Relaxed structures from a DFT study of these cases:
- tricarbonyl(cycloheptatriene)molybdenum adsorbed on a full inhibitor layer of 3-hexyne (bound by hexyne → C6H9* + ½ H2; 2.8 per nm²) on bare TiN(100)
- the reaction Mo(cht)(CO)3 → Mo(cht)(CO)2* + CO* (Mo(cht)(CO)3 = tricarbonyl(cycloheptatriene)molybdenum) at a full inhibitor layer of 3-hexyne (bound by hexyne → C6H9* + ½ H2; 2.8 per nm²) on bare TiN(100)
- the reaction Mo(cht)(CO)3 → C10H7MoO3* + H* (by C-H scission, on the surface's metal atoms; Mo(cht)(CO)3 = tricarbonyl(cycloheptatriene)molybdenum) at a full inhibitor layer of 3-hexyne (bound by hexyne → C6H9* + ½ H2; 2.8 per nm²) on bare TiN(100)
- tricarbonyl(cycloheptatriene)molybdenum adsorbed on a full inhibitor layer of 3-hexyne (bound by hexyne → C6H9* + ½ H2; 2.8 per nm²), less one molecule per cell, on bare TiN(100)
- the reaction Mo(cht)(CO)3 → C10H7MoO3* + H* (by C-H scission, on the surface's metal atoms; Mo(cht)(CO)3 = tricarbonyl(cycloheptatriene)molybdenum) at a full inhibitor layer of 3-hexyne (bound by hexyne → C6H9* + ½ H2; 2.8 per nm²), less one molecule per cell, on bare TiN(100)

They can include metastable forms and reference structures, such as a clean host or a free molecule. Learned potentials proposed many of the starting structures, and made any amorphous part.

A slab (C40H53MoN80O3Ti80), relaxed in r2SCAN+rVV10 with the first 80 atoms held:
257
Lattice="13.3585 0 0 0 13.3585 0 0 0 30" pbc="T T F"
N 0 0 6
N 6.679 0 6
Ti 4.676 0.668 6
Ti 11.355 0.668 6
N 2.672 1.336 6
N 9.351 1.336 6
Ti 0.668 2.004 6
Ti 7.347 2.004 6
N 5.343 2.672 6
N 12.023 2.672 6
Ti 3.34 3.34 6
Ti 10.019 3.34 6
N 1.336 4.008 6
N 8.015 4.008 6
Ti 6.011 4.676 6
Ti 12.691 4.676 6
N 4.008 5.343 6
N 10.687 5.343 6
Ti 2.004 6.011 6
Ti 8.683 6.011 6
N 0 6.679 6
N 6.679 6.679 6
Ti 4.676 7.347 6
Ti 11.355 7.347 6
N 2.672 8.015 6
N 9.351 8.015 6
Ti 0.668 8.683 6
Ti 7.347 8.683 6
N 5.343 9.351 6
N 12.023 9.351 6
Ti 3.34 10.019 6
Ti 10.019 10.019 6
N 1.336 10.687 6
N 8.015 10.687 6
Ti 6.011 11.355 6
Ti 12.691 11.355 6
N 4.008 12.023 6
N 10.687 12.023 6
Ti 2.004 12.691 6
Ti 8.683 12.691 6
Ti 0 0 8.112
Ti 6.679 0 8.112
N 4.676 0.668 8.112
N 11.355 0.668 8.112
Ti 2.672 1.336 8.112
Ti 9.351 1.336 8.112
N 0.668 2.004 8.112
N 7.347 2.004 8.112
Ti 5.343 2.672 8.112
Ti 12.023 2.672 8.112
N 3.34 3.34 8.112
N 10.019 3.34 8.112
Ti 1.336 4.008 8.112
Ti 8.015 4.008 8.112
N 6.011 4.676 8.112
N 12.691 4.676 8.112
Ti 4.008 5.343 8.112
Ti 10.687 5.343 8.112
N 2.004 6.011 8.112
N 8.683 6.011 8.112
Ti 0 6.679 8.112
Ti 6.679 6.679 8.112
N 4.676 7.347 8.112
N 11.355 7.347 8.112
Ti 2.672 8.015 8.112
Ti 9.351 8.015 8.112
N 0.668 8.683 8.112
N 7.347 8.683 8.112
Ti 5.343 9.351 8.112
Ti 12.023 9.351 8.112
N 3.34 10.019 8.112
N 10.019 10.019 8.112
Ti 1.336 10.687 8.112
Ti 8.015 10.687 8.112
N 6.011 11.355 8.112
N 12.691 11.355 8.112
Ti 4.008 12.023 8.112
Ti 10.687 12.023 8.112
N 2.004 12.691 8.112
N 8.683 12.691 8.112
N 6.678 0 10.243
Ti 4.701 0.657 10.216
Ti 11.337 0.69 10.244
N 2.673 1.332 10.232
Ti 0.646 2.004 10.216
Ti 7.368 1.984 10.218
N 5.351 2.676 10.232
Ti 10.051 3.342 10.236
Ti 3.347 3.357 10.211
N 1.334 4.014 10.234
N 8.018 4.01 10.238
Ti 5.993 4.711 10.215
Ti 12.664 4.667 10.216
N 4.006 5.35 10.246
Ti 2.034 6.028 10.237
Ti 8.69 6.019 10.243
N 0.007 6.68 10.233
Ti 11.355 7.334 10.247
Ti 0.676 8.71 10.216
Ti 3.35 9.995 10.245
Ti 9.998 10.021 10.244
N 1.344 10.686 10.241
Ti 12.702 11.339 10.237
Ti 6.034 11.35 10.244
N 4.012 12.016 10.244
Ti 1.994 12.663 10.217
Ti 8.657 12.692 10.237
N 13.35 13.355 10.242
N 9.354 1.335 10.252
N 12.027 2.667 10.252
N 10.682 5.345 10.255
N 6.681 6.683 10.263
Ti 4.683 7.353 10.255
N 2.672 8.016 10.252
N 9.344 8.017 10.256
Ti 7.316 8.68 10.253
N 12.014 9.347 10.261
N 5.34 9.354 10.264
N 8.015 10.68 10.252
N 10.683 12.025 10.252
Ti 2.674 1.335 12.207
Ti 5.345 2.673 12.214
Ti 1.339 4.002 12.215
Ti 8.019 4.021 12.216
Ti 0 6.675 12.23
Ti 4.01 12.024 12.235
Ti 10.685 12.025 12.242
Ti 0.001 13.354 12.231
N 0.693 1.993 12.338
N 7.343 2.043 12.286
N 3.333 3.318 12.341
N 10 3.327 12.323
N 6.027 4.65 12.295
N 12.718 4.695 12.294
N 2.003 5.997 12.338
Ti 9.353 8.004 12.253
N 0.64 8.677 12.267
N 7.353 8.661 12.346
Ti 12.02 9.351 12.3
N 3.358 10.029 12.331
N 6.002 11.391 12.321
N 8.689 12.684 12.332
Ti 6.668 0.031 12.398
N 4.659 0.679 12.356
N 11.362 0.664 12.376
Ti 9.333 1.333 12.357
Ti 12.049 2.679 12.377
Ti 3.998 5.32 12.38
Ti 10.707 5.319 12.404
N 8.683 6.004 12.376
Ti 6.638 6.663 12.397
N 11.355 7.339 12.388
N 4.66 7.369 12.364
Ti 2.662 8.031 12.353
N 10.021 10.014 12.364
Ti 1.338 10.695 12.376
Ti 7.988 10.689 12.359
N 12.683 11.363 12.381
N 2.006 12.702 12.362
Ti 5.336 9.358 12.481
H 0.115 7.274 14.403
C 6.71 0.394 14.618
C 4.123 5.051 14.639
C 1.412 10.572 14.627
C 12.48 2.895 14.691
C 10.741 4.863 14.722
H 1.36 6.031 14.741
C 2.115 8.053 14.699
C 5.571 9.619 14.721
C 7.882 0.853 14.818
C 9.182 1.229 14.826
C 11.62 3.799 14.793
H 9.705 4.533 14.782
C 5.148 5.764 14.824
C 6.365 6.388 14.804
C 1.802 9.378 14.777
C 6.732 10.156 14.782
C 7.971 10.667 14.803
H 9.403 2.29 14.945
O 12.095 9.202 14.895
H 8.041 11.752 14.875
H 0.267 12.324 14.945
H 11.214 0.521 14.95
H 2.176 4.258 15.031
H 7.553 4.583 14.981
C 1.029 7.039 14.971
H 6.377 7.456 15.024
H 3.121 7.742 14.972
H 10.068 10.262 15.03
H 2.681 12.982 15.013
H 8.467 6.096 15.149
H 9.054 8.818 15.126
H 10.001 12.602 15.106
H 4.707 0.725 15.192
H 13.165 0.959 15.22
H 1.026 2.188 15.243
H 3.498 3.166 15.291
H 10.526 6.955 15.291
C 10.236 0.281 15.362
C 3.194 4.212 15.441
C 7.527 5.605 15.384
C 9.115 9.882 15.385
H 5.265 12.453 15.438
C 5.569 0.143 15.546
C 13.334 2.003 15.502
C 0.997 11.712 15.49
C 11.031 6.048 15.63
H 12.096 6.263 15.661
H 3.805 9.875 15.885
C 2.183 12.581 15.9
H 0.683 7.063 16.007
C 4.779 9.392 15.989
H 4.566 8.321 16.077
C 12.2 9.13 16.055
H 0.468 11.349 16.38
H 1.864 0.062 16.522
H 10.301 0.324 16.452
H 7.461 5.511 16.474
H 9.105 9.948 16.476
H 2.922 12.002 16.459
H 10.703 5.854 16.657
C 3.167 4.534 16.93
C 5.856 0.466 17.008
C 13.116 2.176 17.004
H 6.117 1.521 17.122
H 2.837 5.562 17.09
H 5.687 10.929 17.231
H 12.089 1.923 17.27
H 13.292 3.214 17.292
H 1.924 9.91 17.317
C 5.469 9.859 17.266
H 4.166 4.437 17.358
H 6.417 9.334 17.413
H 6.698 13.233 17.372
H 2.491 3.865 17.467
H 2.336 7.618 17.475
H 4.989 0.255 17.639
H 0.431 1.538 17.582
H 0.459 6.2 17.901
Mo 12.289 9.109 18.028
C 11.389 10.831 17.964
O 10.832 11.846 18.001
C 10.487 8.324 18.075
C 1.421 9.405 18.133
H 4.838 9.67 18.14
O 9.423 7.88 18.156
C 1.765 7.954 18.34
C 0.522 7.115 18.478
H 0.826 11.27 18.939
C 0.766 10.192 19.058
H 2.414 7.831 19.218
C 12.93 7.292 19.457
H 12.206 6.495 19.593
C 13.24 9.741 20.091
C 12.708 8.453 20.269
H 12.841 10.508 20.743
H 11.95 8.357 21.036

A slab (C40H53MoN80O3Ti80), relaxed in r2SCAN+rVV10 with the first 80 atoms held:
257
Lattice="13.3585 0 0 0 13.3585 0 0 0 30" pbc="T T F"
N 0 0 6
N 6.679 0 6
Ti 4.676 0.668 6
Ti 11.355 0.668 6
N 2.672 1.336 6
N 9.351 1.336 6
Ti 0.668 2.004 6
Ti 7.347 2.004 6
N 5.343 2.672 6
N 12.023 2.672 6
Ti 3.34 3.34 6
Ti 10.019 3.34 6
N 1.336 4.008 6
N 8.015 4.008 6
Ti 6.011 4.676 6
Ti 12.691 4.676 6
N 4.008 5.343 6
N 10.687 5.343 6
Ti 2.004 6.011 6
Ti 8.683 6.011 6
N 0 6.679 6
N 6.679 6.679 6
Ti 4.676 7.347 6
Ti 11.355 7.347 6
N 2.672 8.015 6
N 9.351 8.015 6
Ti 0.668 8.683 6
Ti 7.347 8.683 6
N 5.343 9.351 6
N 12.023 9.351 6
Ti 3.34 10.019 6
Ti 10.019 10.019 6
N 1.336 10.687 6
N 8.015 10.687 6
Ti 6.011 11.355 6
Ti 12.691 11.355 6
N 4.008 12.023 6
N 10.687 12.023 6
Ti 2.004 12.691 6
Ti 8.683 12.691 6
Ti 0 0 8.112
Ti 6.679 0 8.112
N 4.676 0.668 8.112
N 11.355 0.668 8.112
Ti 2.672 1.336 8.112
Ti 9.351 1.336 8.112
N 0.668 2.004 8.112
N 7.347 2.004 8.112
Ti 5.343 2.672 8.112
Ti 12.023 2.672 8.112
N 3.34 3.34 8.112
N 10.019 3.34 8.112
Ti 1.336 4.008 8.112
Ti 8.015 4.008 8.112
N 6.011 4.676 8.112
N 12.691 4.676 8.112
Ti 4.008 5.343 8.112
Ti 10.687 5.343 8.112
N 2.004 6.011 8.112
N 8.683 6.011 8.112
Ti 0 6.679 8.112
Ti 6.679 6.679 8.112
N 4.676 7.347 8.112
N 11.355 7.347 8.112
Ti 2.672 8.015 8.112
Ti 9.351 8.015 8.112
N 0.668 8.683 8.112
N 7.347 8.683 8.112
Ti 5.343 9.351 8.112
Ti 12.023 9.351 8.112
N 3.34 10.019 8.112
N 10.019 10.019 8.112
Ti 1.336 10.687 8.112
Ti 8.015 10.687 8.112
N 6.011 11.355 8.112
N 12.691 11.355 8.112
Ti 4.008 12.023 8.112
Ti 10.687 12.023 8.112
N 2.004 12.691 8.112
N 8.683 12.691 8.112
N 13.351 0.001 10.241
Ti 4.704 0.658 10.217
Ti 11.334 0.691 10.24
N 2.675 1.334 10.233
Ti 0.647 2.008 10.219
Ti 7.368 1.981 10.224
N 5.351 2.675 10.236
Ti 10.048 3.34 10.241
Ti 3.347 3.361 10.216
N 1.333 4.016 10.237
N 8.016 4.008 10.241
Ti 5.988 4.706 10.22
Ti 12.662 4.672 10.218
N 4.003 5.352 10.247
Ti 2.032 6.027 10.243
Ti 8.695 6.018 10.249
N 0.005 6.684 10.24
Ti 11.351 7.332 10.247
N 9.345 8.015 10.25
Ti 0.681 8.711 10.22
Ti 7.318 8.673 10.244
Ti 3.347 9.998 10.241
Ti 9.995 10.018 10.236
N 1.346 10.689 10.242
N 8.015 10.677 10.249
Ti 6.035 11.347 10.244
Ti 12.709 11.346 10.226
N 4.014 12.017 10.244
N 10.684 12.025 10.246
Ti 1.997 12.665 10.215
Ti 8.657 12.695 10.232
N 6.678 13.355 10.245
N 9.353 1.335 10.254
N 12.026 2.67 10.251
N 10.682 5.343 10.256
N 6.68 6.678 10.261
Ti 4.676 7.354 10.26
N 2.671 8.017 10.258
N 12.016 9.349 10.25
N 5.34 9.353 10.26
Ti 2.674 1.339 12.209
Ti 5.346 2.669 12.221
Ti 1.336 4.007 12.221
Ti 8.021 4.017 12.221
Ti 13.351 6.687 12.239
Ti 4.012 12.025 12.234
Ti 10.688 12.03 12.233
Ti 0.002 13.356 12.228
N 0.691 1.997 12.335
N 7.34 2.034 12.308
N 9.996 3.319 12.323
N 6.021 4.649 12.302
N 12.716 4.696 12.294
Ti 9.358 7.998 12.261
N 0.635 8.689 12.286
N 7.347 8.655 12.309
Ti 12.025 9.373 12.264
N 3.362 10.028 12.316
N 10.031 10.023 12.336
Ti 8.006 10.672 12.342
N 6.006 11.381 12.321
N 8.692 12.668 12.328
Ti 6.675 0.006 12.403
N 4.663 0.676 12.356
N 11.362 0.663 12.372
Ti 9.327 1.323 12.37
Ti 12.044 2.669 12.362
N 3.331 3.322 12.357
Ti 3.988 5.323 12.397
Ti 10.708 5.322 12.419
N 1.995 6.006 12.352
N 8.684 6 12.382
Ti 6.632 6.658 12.372
N 11.357 7.349 12.404
N 4.66 7.372 12.366
Ti 2.653 8.036 12.354
Ti 1.338 10.708 12.388
N 12.688 11.369 12.369
N 2.01 12.709 12.351
Ti 5.337 9.369 12.474
H 0.877 6.295 14.484
C 6.712 0.228 14.641
C 4.096 5.21 14.639
H 9.966 9.013 14.552
C 1.596 10.672 14.621
C 12.566 2.853 14.743
H 9.747 4.426 14.739
C 10.775 4.783 14.666
H 8.447 8.09 14.74
C 5.625 9.634 14.706
C 7.885 0.68 14.834
C 9.175 1.11 14.819
C 11.669 3.708 14.759
C 5.188 5.827 14.829
C 6.433 6.363 14.849
C 2.058 8.104 14.776
C 1.874 9.447 14.812
C 6.837 10.052 14.772
C 8.168 10.215 14.784
H 1.132 2.009 14.938
H 13.301 7.76 14.917
H 1.753 12.759 14.948
H 11.25 0.55 14.976
H 9.337 2.177 14.985
H 7.496 4.484 14.979
H 6.505 7.433 15.045
H 3.046 7.691 14.966
O 11.994 9.844 15.03
H 8.585 11.193 15.009
H 10.139 12.532 15.012
H 4.679 0.522 15.136
H 8.522 5.923 15.118
C 0.874 7.218 15.083
C 8.999 8.98 15.055
H 2.09 4.743 15.207
C 10.282 0.212 15.337
C 7.557 5.503 15.383
H 10.52 6.805 15.442
H 5.273 12.267 15.434
H 13.203 0.986 15.525
C 0.178 2.029 15.481
C 1.409 11.868 15.488
C 5.542 13.327 15.531
H 3.266 3.513 15.563
C 3.111 4.6 15.58
H 0.33 12.013 15.632
C 11.063 5.886 15.675
H 12.123 6.128 15.683
H 3.895 9.847 15.936
H 4.609 8.267 15.967
C 4.857 9.333 15.97
H 0.867 6.872 16.124
H 9.212 8.855 16.124
C 11.848 10.019 16.171
H 10.312 0.197 16.43
H 7.519 5.404 16.475
H 10.789 5.575 16.691
H 3.194 11.756 16.712
C 2.112 11.796 16.841
C 0.387 2.56 16.898
H 0.681 3.609 16.863
C 5.774 0.328 16.994
C 3.233 5.124 17.008
H 3.076 6.205 17.034
H 6.007 1.391 17.093
H 6.523 9.095 17.34
C 5.595 9.669 17.26
H 5.867 10.726 17.299
H 1.163 1.992 17.415
H 4.235 4.929 17.395
H 1.805 10.898 17.381
H 6.616 13.123 17.398
H 12.823 2.48 17.473
H 1.871 12.668 17.453
H 4.89 0.113 17.6
H 2.51 4.652 17.677
O 8.812 11.581 17.736
H 12.838 6.766 17.825
H 10.53 7.301 17.842
H 0.942 8.647 17.785
C 9.848 11.082 17.843
O 12.631 13.206 17.91
C 12.292 12.1 17.956
H 4.977 9.441 18.132
Mo 11.622 10.271 18.115
C 11.155 7.849 18.534
C 0.129 8.681 18.502
C 12.607 7.462 18.63
H 9.429 8.668 19.436
C 10.514 8.661 19.446
C 0.144 9.71 19.424
H 0.986 10.394 19.408
H 12.809 6.94 19.574
C 11.117 9.61 20.333
C 12.444 10.075 20.319
H 10.446 10.122 21.012
H 12.66 10.897 20.992

A slab (C30H45N80Ti80), relaxed in r2SCAN+rVV10 with the first 80 atoms held:
235
Lattice="13.3585 0 0 0 13.3585 0 0 0 25" pbc="T T F"
N 0 0 6
N 6.679 0 6
Ti 4.676 0.668 6
Ti 11.355 0.668 6
N 2.672 1.336 6
N 9.351 1.336 6
Ti 0.668 2.004 6
Ti 7.347 2.004 6
N 5.343 2.672 6
N 12.023 2.672 6
Ti 3.34 3.34 6
Ti 10.019 3.34 6
N 1.336 4.008 6
N 8.015 4.008 6
Ti 6.011 4.676 6
Ti 12.691 4.676 6
N 4.008 5.343 6
N 10.687 5.343 6
Ti 2.004 6.011 6
Ti 8.683 6.011 6
N 0 6.679 6
N 6.679 6.679 6
Ti 4.676 7.347 6
Ti 11.355 7.347 6
N 2.672 8.015 6
N 9.351 8.015 6
Ti 0.668 8.683 6
Ti 7.347 8.683 6
N 5.343 9.351 6
N 12.023 9.351 6
Ti 3.34 10.019 6
Ti 10.019 10.019 6
N 1.336 10.687 6
N 8.015 10.687 6
Ti 6.011 11.355 6
Ti 12.691 11.355 6
N 4.008 12.023 6
N 10.687 12.023 6
Ti 2.004 12.691 6
Ti 8.683 12.691 6
Ti 0 0 8.112
Ti 6.679 0 8.112
N 4.676 0.668 8.112
N 11.355 0.668 8.112
Ti 2.672 1.336 8.112
Ti 9.351 1.336 8.112
N 0.668 2.004 8.112
N 7.347 2.004 8.112
Ti 5.343 2.672 8.112
Ti 12.023 2.672 8.112
N 3.34 3.34 8.112
N 10.019 3.34 8.112
Ti 1.336 4.008 8.112
Ti 8.015 4.008 8.112
N 6.011 4.676 8.112
N 12.691 4.676 8.112
Ti 4.008 5.343 8.112
Ti 10.687 5.343 8.112
N 2.004 6.011 8.112
N 8.683 6.011 8.112
Ti 0 6.679 8.112
Ti 6.679 6.679 8.112
N 4.676 7.347 8.112
N 11.355 7.347 8.112
Ti 2.672 8.015 8.112
Ti 9.351 8.015 8.112
N 0.668 8.683 8.112
N 7.347 8.683 8.112
Ti 5.343 9.351 8.112
Ti 12.023 9.351 8.112
N 3.34 10.019 8.112
N 10.019 10.019 8.112
Ti 1.336 10.687 8.112
Ti 8.015 10.687 8.112
N 6.011 11.355 8.112
N 12.691 11.355 8.112
Ti 4.008 12.023 8.112
Ti 10.687 12.023 8.112
N 2.004 12.691 8.112
N 8.683 12.691 8.112
N 13.351 0.002 10.24
Ti 4.701 0.658 10.219
Ti 11.333 0.692 10.243
N 2.674 1.333 10.235
Ti 0.648 2.005 10.217
Ti 7.368 1.983 10.226
N 5.351 2.676 10.237
Ti 10.047 3.342 10.242
Ti 3.348 3.36 10.216
N 1.334 4.015 10.236
N 8.016 4.008 10.241
Ti 5.99 4.708 10.22
Ti 12.663 4.667 10.216
N 4.004 5.353 10.247
Ti 2.033 6.027 10.242
Ti 8.692 6.015 10.246
N 0.006 6.68 10.238
Ti 11.351 7.322 10.236
N 9.344 8.014 10.248
Ti 0.689 8.71 10.209
Ti 7.316 8.674 10.246
N 12.016 9.348 10.236
Ti 9.99 10.023 10.229
N 1.346 10.689 10.241
Ti 6.034 11.348 10.246
Ti 12.712 11.352 10.223
N 4.013 12.017 10.248
N 10.684 12.026 10.245
Ti 1.996 12.663 10.22
Ti 8.656 12.696 10.233
N 6.677 13.356 10.245
N 9.353 1.336 10.255
N 12.026 2.668 10.252
N 10.682 5.34 10.258
N 6.68 6.68 10.262
Ti 4.678 7.356 10.26
N 2.673 8.017 10.261
N 5.34 9.354 10.263
Ti 3.347 10 10.251
N 8.013 10.679 10.25
Ti 0.002 -0.001 12.229
Ti 2.674 1.337 12.211
Ti 5.345 2.672 12.222
Ti 1.339 4.006 12.218
Ti 8.02 4.019 12.223
Ti 13.351 6.68 12.236
Ti 9.357 7.999 12.246
Ti 12.021 9.356 12.217
Ti 4.007 12.024 12.24
Ti 10.69 12.028 12.23
N 0.691 1.996 12.33
N 7.34 2.035 12.308
N 9.998 3.322 12.331
N 6.023 4.651 12.303
N 12.716 4.695 12.294
N 1.995 6.004 12.349
N 0.632 8.682 12.268
N 7.358 8.657 12.326
N 3.356 10.031 12.343
N 10.032 10.015 12.345
Ti 8.015 10.677 12.344
N 6.007 11.383 12.32
N 8.693 12.672 12.328
Ti 6.673 0.01 12.394
N 4.662 0.677 12.357
N 11.363 0.663 12.379
Ti 9.33 1.327 12.37
Ti 12.042 2.677 12.364
N 3.332 3.324 12.356
Ti 3.995 5.33 12.389
Ti 10.71 5.319 12.416
N 8.685 6.002 12.379
Ti 6.639 6.662 12.384
N 4.661 7.374 12.364
N 11.358 7.351 12.396
Ti 2.646 8.035 12.358
Ti 1.329 10.706 12.398
N 12.679 11.359 12.373
N 2.006 12.705 12.373
Ti 5.346 9.366 12.47
C 6.689 0.227 14.64
C 4.082 5.22 14.644
H 0.975 6.105 14.633
C 1.382 10.557 14.628
C 12.526 2.849 14.709
C 10.787 4.822 14.717
H 13.258 7.538 14.687
C 5.679 9.627 14.691
C 7.856 0.687 14.837
C 9.151 1.103 14.833
C 11.663 3.742 14.794
H 9.752 4.482 14.752
C 5.17 5.838 14.828
C 6.417 6.385 14.817
C 1.994 8.024 14.79
H 8.973 8.38 14.832
C 1.752 9.351 14.814
C 6.885 10.052 14.792
C 8.182 10.391 14.836
H 7.522 4.525 14.946
H 10.222 9.646 14.919
H 10.151 12.531 14.899
H 13.214 0.877 15.05
H 1.097 2.085 15.048
H 9.332 2.164 15.017
H 2.172 4.301 14.96
H 6.49 7.454 15.021
H 2.987 7.644 15.018
H 8.419 11.442 14.993
H 4.641 0.404 15.13
H 11.218 0.564 15.094
H 8.507 5.991 15.121
C 0.832 7.1 15.065
H 3.969 2.564 15.205
C 9.218 9.368 15.248
C 10.236 0.172 15.345
H 10.763 6.936 15.288
C 0.069 1.899 15.385
C 7.548 5.541 15.364
H 0.011 11.984 15.353
H 5.32 12.18 15.403
H 1.671 12.519 15.371
C 3.094 4.519 15.516
C 5.531 13.25 15.518
C 1.033 11.65 15.582
C 11.056 5.965 15.694
H 3.903 9.985 15.811
H 12.114 6.018 15.937
H 4.496 8.357 15.907
C 4.822 9.4 15.91
C 3.676 3.207 16.04
H 0.673 6.951 16.139
H 9.244 9.238 16.335
H 10.187 0.033 16.431
H 2.798 5.158 16.356
H 7.493 5.427 16.453
H 4.568 3.397 16.639
H 10.515 5.82 16.635
H 2.952 2.666 16.654
C 13.353 1.969 16.907
C 5.737 0.235 16.989
H 5.927 1.303 17.111
C 1.135 11.266 17.055
C 5.51 9.696 17.238
H 12.349 1.725 17.255
H 0.234 2.977 17.253
H 0.488 10.414 17.274
H 5.85 10.732 17.287
H 2.158 10.977 17.306
H 0.701 1.27 17.362
H 6.385 9.055 17.369
H 6.598 13.055 17.391
H 4.859 13.329 17.584
H 0.843 12.093 17.705
H 4.832 9.519 18.077
